First-principles data

Q: What does DFT-PBEsol give for TiRuNiAl (space group P4mm) (remark: without LO-TO splitting)?
A: The highest zone-center phonon is 411 cm⁻¹.

Q: What does DFT-PBE give for Ca₂Mg₄AsN₃ (space group Cm)?
A: The bulk modulus is 77 GPa.

Task: estimate the GFN1-xTB (tight binding) result for a neutral Ge vacancy (site 2 of 2) in Si4CGe3 (space group Amm2) (32-atom cell).
Answer: density of states within about 0.4 eV of the Fermi level 0.202 states/eV per atom

Q: What does DFT-PBEsol give for a sheet of MgI2?
A: The ionization energy is 6.62 eV.

Q: What does DFT-PBEsol give for Te substituting for As in Al2AsSb (space group P-4m2) (1 in 8)?
A: The lattice constant a is 4.234 Å, the lattice constant c is 5.885 Å, the mean distance from the doped site to its 4 nearest neighbours is 2.751 Å and the change in volume per atom is 1.433 %.

Q: What does MACE-MPA-0 (machine-learned potential) give for ordered Al₀.₇₅In₀.₂₅N (space group Cm)?
A: The volume is 11.9 Å³ per atom.

Task: estimate the revPBE result for an isolated sheet of HfSnMoS₆ (remark: doubtful: the gap is so narrow that the bands may be inverted).
Answer: hole mass (harmonic mean over directions) 0.333 m_e

Task: estimate the HSE06@PBE result for the (010) surface of Bi2Sb2S3Te3 (space group Cm) (4.1 Å film).
Answer: ionization energy 5.38 eV

Task: estimate the optB88-vdW result for a neutral nitrogen vacancy (VN) (next to 4 Hf and 2 Ti) in HfTi₂N₃ (space group I4/mmm) (30-atom supercell).
Answer: density of states within about 0.4 eV of the Fermi level 0.406 states/eV per atom

Task: estimate the PW91 result for the (100) surface of HfO2 (space group Pca21) (7.9 Å film) (remark: doubtful: it includes the strain energy of another functional's geometry).
Answer: surface energy 1.30 J/m²

Task: estimate the HSE06@PBE result for the (112̄0) surface plane of GaAl₂PAs₂ (space group P3m1) (slab thickness = 4.0 Å).
Answer: calculated smallest direct gap 2.749 eV

Task: estimate the DFT-PBEsol result for substitutional germanium on the silicon site (GeSi) in B31 NiSi (dopant: Ge, 6.25%).
Answer: lattice constant a 5.113 Å, lattice constant b 3.369 Å, lattice constant c 5.525 Å, mean distance from the doped site to its 8 nearest neighbours 2.458 Å and change in volume per atom 0.678 %